Computed values

## ordered Mg₀.₈Hg₀.₂S (Cmc2₁), (010) slab
r²SCAN results
surface energy γ: 0.5 J/m2

## ordered MgSe₀.₇₅S₀.₂₅ (R3m)
HSE06 results
calculated smallest direct gap: 3.63 eV
mass per unit volume: 2.98 g/cm³
E_hull (compound itself excluded from the hull): 18 meV atom⁻¹

## β-MoSi₂ (P6₂22)
HSE06 results
calculated smallest direct gap: 1.11 eV

## Pb₂O₃ (P2₁/c), (20-1) slab
r²SCAN results
surface energy γ: 0.5 J/m2

## SrRh6As4 (P-6m2)
r²SCAN results
bulk modulus B: 179 GPa

## BaCu₂Ga (P6₃/mmc), spin-orbit: if heavy
phonons alone in r2SCAN, at 300 K results
ρph(300 K) from r2SCAN with any SOC correction: 26.56 μΩ cm
electron MFP at 300 K (r²SCAN, incl. SOC correction if any): 5.4 nm

## Ni₂Pd₃ (C2/c), (100) slab
r²SCAN results
work function: 4.8 eV

## Sr₂Sc₂(B₂O₅)(BO₃)₂ (P-1), (102) slab
r²SCAN results
ionization potential: 5.8 eV

## K₂Nb₅O₉ (P4/mmm), (001) slab
r²SCAN results
surface energy γ: 0.9 J/m2

## Ho₂RuIr₃ (P6₃/mmc)
r²SCAN results
mass per unit volume: 15.91 g/cm³
E_hull (compound itself excluded from the hull): -17 meV atom⁻¹
DOS at EF: 0.74 per eV per atom

## As₃Se₄ (C2/m)
r2SCAN+rVV10 results
mean atomic volume: 23 A^3/atom

## Hg₂SiO₄ (Pnma), gap: HSE06, wavelength: 589, thickness: 500
an independent-particle absorption spectrum (r2SCAN, shifted to HSE06's gap) results
calculated absorption onset offset E_onset − Eg: 0.66 eV
589 nm refractive index: 2.04
birefringence at a wavelength of 589 nm: 0.128
lab value: Hg2SiO4 (phase not stated): refractive index 1.89 (at 589 nm, middle principal value)

## ordered CoSeI₀.₅Cl₀.₅ (Pmm2)
r2SCAN+rVV10 results
remark: the magnetic order is undecided
net magnetization: 0.0 μB per atom

## Fe3Ni (Fm-3m)
phonons alone in PBEsol, with the spins held in order, at 300 K results
electronic mean free path ℓ (300 K, phonon scattering only): 39.1 nm
ρph(300 K): 4.03 μΩ cm

## HgCdTe2 (P-4m2)
r2SCAN+rVV10 results
mass per unit volume: 6.80 g/cm³
E_hull (compound itself excluded from the hull): 5 meV atom⁻¹
cohesive energy: 2.10 eV atom⁻¹

## Ni₇Ge (Fm-3m)
r²SCAN results
mass per unit volume: 9.28 g/cm³
E_hull (compound itself excluded from the hull): 21 meV atom⁻¹
cohesive energy: 4.66 eV atom⁻¹
DOS at EF: 0.85 per eV per atom

## Ag₂CuSbSe₄ (I-4)
r²SCAN results
remark: only rough, in a semimetal
ωp,mid/ωp,max (principal values): 0.76

## NaYS2 (R-3m)
r2SCAN+rVV10 results
E_form: -2.2 eV atom⁻¹

## Pb3S2Cl2 (C2/m)
optB86b-vdW results
E_form: -0.8 eV atom⁻¹

## chalcopyrite MgSnAs₂
r²SCAN results
lattice thermal conductivity along the a axis at 300 K from the Boltzmann transport equation with r2SCAN: 13.70 W/mK
κL along b at 300 K (r2SCAN, phonon BTE): 13.70 W/mK
κL along c at 300 K (r2SCAN-BTE): 14.47 W/mK
r2SCAN BTE mean free path Λ50 at 50% thermal conductivity accumulation at 300 K: 295.0 nm
κL (avg., isotopically pure, 300 K, r2SCAN-BTE): 14.24 W/mK
proportion of heat-carrying phonon scattering due to four-phonon interactions in an r2SCAN BTE calculation at 300 K: 10.0 %

## Sc6S5 (C2/m)
linear response in r2SCAN results
electron-phonon coupling constant: 0.36

## Mn₃CoSi₄ (R3)
r2SCAN, from the optical spectrum results
free-carrier plasma energy: 1.96 eV

## Cs₄IrO₄ (C2/m)
r2SCAN with the gap of HSE06, with independent particles results
k (film, λ = 365 nm): 0.02
film n at 365 nm: 2.22

## Ag₂MgGeO₄ (I-4)
r2SCAN, from the elastic constants results
compressional wave speed in the polycrystal: 4.58 km/s
shear-wave speed in the polycrystal: 1.47 km/s
ΘD (elastic): 200 K